Simulation summary

Crystal & Case & Functional & Remark & Harmonic vibrational wavenumber ν̃ [1/cm] \\
\hline
α-cristobalite SiO2(101) with 4.9 single silanols per nm² & band of the O-H stretch of hydrogen-bonded OH bonded to Si (one mode per cell) at the reacting site before the step Y-O-H* + HfCl4 → Y-O-HfCl3* + HCl (earlier: YCp3 binds at O-H and loses Cp as CpH, then H2O replaces the grafted group's Cp with OH, releasing CpH (twice)), 1.6 nm² cell & PBEsol & such values missed their lab check in r2SCAN+rVV10; one OH had gained or lost an atom beforehand, which the equation doesn't show & 3264 \\